With DFT-r2SCAN, we obtain for HfRhGa [P$\bar{6}$2m, No. 189] a density of 11.81 g/cm³, an energy above competing phases of -19 meV/atom, a cohesive energy of 5.78 eV/atom and a states at Fermi level of 0.69 per eV per atom. Calculations on YPt2In [P63/mmc] with r2SCAN+rVV10 yield a density of 12.37 g/cm³, an energy above competing phases of -25 meV/atom, a cohesive energy of 5.87 eV/atom and a states at Fermi level of 0.56 per eV per atom.